Simulation summary

Q: What does HISS give for Si_Ga near the interface of pseudomorphic Al₀.₂₅Ga₀.₇₅N on GaN(0001) (3.6 Å into the GaN from interface 1, the Ga face, (0001), of GaN against Al0.25Ga0.75N) (remark: one site in one model; shallow levels aren't counted)?
A: The stable charge across the gap of GaN is 1 e.